1. hydroxylated monoclinic HfO2(-111), with 2.3 terminal OH and 2.3 bridging OH per nm², surface Hf atom (bonded to 7 O; 1.6 Å below the adsorbate-free surface's top heavy atom) beside reacted HF (split into F (on Hf) and H (on O)), coverage 0.76 per nm²: HSE06 ΔSCF on r2SCAN+rVV10 geometries (remark: its lab check passed, but had no case like this; its calibration, in a metal, may not carry over; other products may be lower; less sure for a transition metal in a compound) binding energy Eb of the hafnium 4f7/2 level with respect to the vacuum level of the surface without adsorbates (calibrated to one measured line) 21.63 eV